First-principles data

Formula  Symmetry  Case  Method  Remark  Result  experiment
Fr₂ZnF₅  P4/mmm, No. 123  uniaxially strained by -2% along [110]  optB88-vdW  doubtful: the average over energy may be far from the value at the Fermi level itself, and can even change the other way  density of states within about 0.2 eV of the Fermi level 0.894 states/eV per atom  -
HgCd₂S₂Se  Imm2, No. 44  -  DFT (PBEsol)  without LO-TO splitting  highest zone-center phonon frequency 272 cm⁻¹  -
CdLa₂SiO₆  R3̄, No. 148  constrained to the MgLa₂SiO₆ lattice  r2SCAN meta-GGA  -  mean distance to the nearest neighbour 1.903 Å; mean distance from the Cd site to its 6 nearest neighbours 2.137 Å  -
Rb2SiP2  Ibam  -  r²SCAN+D3(BJ)  -  lowest optical phonon at the zone centre (negative if imaginary) 61.48 cm⁻¹; mean electronic relative permittivity 4.977; long-wavelength refractive index (mean over directions) 2.231  -
Na₂SnGeCl₆  R3, No. 146  -  r2SCAN meta-GGA  -  hole mass (harmonic mean over directions) 1.862 m_e; highest zone-centre vibration of the computed cell 295.4 cm⁻¹; energy of mixing from NaGeCl3 and NaSnCl3 in the R3c structure 2.440 meV/atom  -
Ta₂Ir  I4/mmm, No. 139  -  PET-MAD-S 1.6 (machine-learned potential)  -  formation energy -0.4 eV per atom  -
LaRu₂Zn₃  P6/mmm, No. 191  -  SOGGA  -  formation energy -0.1 eV per atom  -
Sn₃PbTe₄  Pm3̄m, No. 221  -  PET-OMAD-S (machine-learned potential)  -  transverse speed of sound in a polycrystal 1.740 km/s; elastic Debye temperature 182.5 K  -
TiTa₅Pt₂  P4̄m2, No. 115  -  SG4  -  density of states within about 0.2 eV of the Fermi level 0.746 states/eV per atom  -
CaMg₂Cu₂  I4/mmm, No. 139  -  DFT (PBEsol)  -  bulk modulus 52 GPa  -
tetragonal silver monoxide  -  -  DFT (PBEsol)  doubtful: the gap is so narrow that the bands may be crossed or inverted  calculated smallest direct gap 0.395 eV  -
Ga₂Al₂BAs₅  R3m, No. 160  +1.5% isotropic strain within the (101̄0) plane  r²SCAN50  -  calculated band gap 3.0 eV  -
ordered AlAs₀.₅Sb₀.₅  P3m1, No. 156  -3.6% isotropic strain within the (101̄0) plane  HSE06 hybrid DFT  -  calculated smallest direct gap 0.578 eV  -
zircon-type lutetium orthophosphate  I4₁/amd, No. 141  -  DD-RSH-CAM+SOC  -  calculated band gap 10.2 eV  band gap = 8.27 eV (approximate value)
SbAsOS₂  Cmc2₁, No. 36  -  DFT-LDA  -  volume 19 Å³ per atom  -
ordered Zr₄Al₀.₅In₀.₅  P4/m, No. 83  -  r2SCAN meta-GGA  -  formation energy -0.2 eV per atom  -